Task: estimate the PBEsol result for Hf3Zr3C2N4 (space group Amm2) (remark: doubtful: it includes the strain energy of another functional's geometry).
Answer: energy of mixing from Zr3CN2 and Hf3CN2 in the I4/mmm structure -0.818 meV/atom